When YFeTl5 (I4/mmm) is calculated with r2SCAN, the D(E) averaged from about 0.4 eV below to about 0.4 eV above E$_{F}$ is 0.481 states/eV per atom, the Hill-averaged shear modulus G$_{H}$ is 19.80 GPa, the polycrystalline Young's modulus (Hill) is 52.94 GPa, the largest local magnetic moment (spin contribution) is 2.957 μB, the Poisson's ratio ν$_{H}$ in the Hill approximation is 0.337 and the polycrystalline longitudinal sound velocity is 2.701 km/s.

We ran TPSS on Mo3TaSe8 (P-3m1) and found that its D(E) averaged from about 0.4 eV below to about 0.4 eV above E$_{F}$ is 0.505 states/eV per atom.

When CoIrAl (F$\bar{4}$3m) (spins parallel) is calculated with WC, the D(E) averaged from about 0.4 eV below to about 0.4 eV above E$_{F}$ is 0.764 states/eV per atom, the spin polarization around the Fermi energy is -57.18 % and the largest local magnetic moment (spin contribution) is 1.774 μB.

When Pd$_{2}$Co$_{8}$Ni (C2/m) is calculated with HSE06, the D(E) averaged from about 0.4 eV below to about 0.4 eV above E$_{F}$ is 0.328 states/eV per atom, the spin polarization around the Fermi energy is -36.23 % and the largest local magnetic moment (spin contribution) is 2.223 μB.

When ZnPtBi$_{2}$O$_{8}$ (P2/m) is calculated with optPBE-vdW (remark: doubtful: the average over energy may be far from the value at the Fermi level itself, and can even change the other way), the D(E) averaged from about 0.4 eV below to about 0.4 eV above E$_{F}$ is 0.280 states/eV per atom.

We ran HSE06 on ordered Ga$_{2}$CS$_{0.5}$Te$_{0.25}$Se$_{0.25}$ (Imm2) and found that its D(E) averaged from about 0.4 eV below to about 0.4 eV above E$_{F}$ is 0.204 states/eV per atom.

When Pt$_{6}$Ni$_{5}$Si (Cmmm) is calculated with HSE06, the D(E) averaged from about 0.4 eV below to about 0.4 eV above E$_{F}$ is 0.257 states/eV per atom, the spin polarization around the Fermi energy is -14.66 % and the largest local magnetic moment (spin contribution) is 1.323 μB.

When Fe$_{3}$B (I$\bar{4}$2m) (-3% biaxial strain in the (001) plane) is calculated with HSE06, the D(E) averaged from about 0.4 eV below to about 0.4 eV above E$_{F}$ is 0.289 states/eV per atom, the spin polarization around the Fermi energy is -22.26 % and the largest local magnetic moment (spin contribution) is 2.780 μB.

When TaNb2ReS8 (P-6m2, #187) is calculated with LDA (VWN), the D(E) averaged from about 0.4 eV below to about 0.4 eV above E$_{F}$ is 0.638 states/eV per atom.

We ran rev-vdW-DF2 on MoSeTe (Pm) (-1% biaxial strain in the (001) plane) and found that its D(E) averaged from about 0.4 eV below to about 0.4 eV above E$_{F}$ is 0.325 states/eV per atom, its strain energy E$_{s}$ is 2.196 meV atom⁻¹ and its mean biaxial stress (tension positive) is -1.540 GPa.

We ran LDA on Rh4NiAuZn6 (I4/mmm) and found that its D(E) averaged from about 0.4 eV below to about 0.4 eV above E$_{F}$ is 0.464 states/eV per atom.

We ran HSE06 on Ti$_{8}$Si$_{2}$C$_{3}$N (Cm) (+3% shear strain between [001] and [010]) and found that its D(E) averaged from about 0.4 eV below to about 0.4 eV above E$_{F}$ is 0.322 states/eV per atom, its strain energy E$_{s}$ is 5.686 meV atom⁻¹ and its shear stress is 4.908 GPa.

When Sc$_{2}$CrCu$_{9}$ (P4/mmm) is calculated with mBEEF, the D(E) averaged from about 0.4 eV below to about 0.4 eV above E$_{F}$ is 0.542 states/eV per atom, the spin polarization around the Fermi energy is -1.81 % and the largest local magnetic moment (spin contribution) is 3.820 μB.

When SnSTe (Aem2) is calculated with r2SCAN+rVV10 (remark: doubtful: a label or description may not fit the structure that was computed), the D(E) averaged from about 0.4 eV below to about 0.4 eV above E$_{F}$ is 0.258 states/eV per atom.

When Si$_{4}$CSn$_{2}$Ge (P1) is calculated with r2SCAN, the D(E) averaged from about 0.4 eV below to about 0.4 eV above E$_{F}$ is 0.253 states/eV per atom and the energy difference ΔE with respect to the Cm arrangement having 100% dissimilar-atom pairs is -62.80 meV atom⁻¹.

We ran r2SCAN+SOC on Ir4SiGe (Pmn21) (+1.8% shear strain between [100] and [001]) and found that its D(E) averaged from about 0.4 eV below to about 0.4 eV above E$_{F}$ is 0.491 states/eV per atom.

We ran r2SCAN on TiMoGe (Pnma) (at 5 GPa) and found that its D(E) averaged from about 0.4 eV below to about 0.4 eV above E$_{F}$ is 0.486 states/eV per atom.

We ran WC on Sc3P2Bi (P63/mmc) and found that its D(E) averaged from about 0.4 eV below to about 0.4 eV above E$_{F}$ is 0.394 states/eV per atom.

We ran rev-vdW-DF2 on NbS$_{2}$ (P6$_{3}$/mmc) and found that its D(E) averaged from about 0.4 eV below to about 0.4 eV above E$_{F}$ is 0.591 states/eV per atom.

When HT-TiPtGe (Pnma) is calculated with SCAN+rVV10, the D(E) averaged from about 0.4 eV below to about 0.4 eV above E$_{F}$ is 0.400 states/eV per atom.

We ran SOGGA on Ti$_{3}$ZrC$_{3}$ (Cmcm) (on the lattice of Ti3VC3) and found that its D(E) averaged from about 0.4 eV below to about 0.4 eV above E$_{F}$ is 0.393 states/eV per atom.

When VNbO$_{4}$ (P$\bar{4}$2$_{1}$m) is calculated with PBEsol, the D(E) averaged from about 0.4 eV below to about 0.4 eV above E$_{F}$ is 0.380 states/eV per atom, the spin polarization around the Fermi energy is 77.44 % and the largest local magnetic moment (spin contribution) is 1.613 μB.

We ran r2SCAN on CoIn$_{2}$ (Fddd) (at 7.5 GPa) and found that its D(E) averaged from about 0.4 eV below to about 0.4 eV above E$_{F}$ is 0.819 states/eV per atom.

When HfPd$_{9}$Ga$_{2}$ (P4/mmm) (on the lattice of HfPd9Sn2) is calculated with BEEF-vdW, the D(E) averaged from about 0.4 eV below to about 0.4 eV above E$_{F}$ is 0.690 states/eV per atom.